| Formula | System | Method | Remark | Result |
|---|---|---|---|---|
| α-cristobalite SiO2(101) surface with a single-silanol density of 4.9 nm⁻² | reaction O-SiCl3* + H2O → O-SiCl2(OH)* + HCl (co-reactant's ligand exchange; following O-H* + SiCl4 → O-SiCl3* + HCl; the grafted Si is bonded to one O of the surface), surface supercell of 1.63 nm² | r2SCAN+rVV10 | not checked against measurements | adsorption energy before reaction (negative if bound) -0.74 eV; E(separated products) − E(separated reactants) -0.35 eV; energy of the separated products relative to the separated reactants, at the best site found -0.49 eV; reaction energy from separated reactants to adsorbed products, before desorption -0.87 eV; desorption energy of the gaseous product 0.52 eV |
| CH3CCH2* → CH2CCH2* + H* on the Al-terminated θ-CuAl2(001) surface | - | rev-vdW-DF2 | this method missed its lab check | activation barrier relative to the adsorbed reactant 1.50 eV |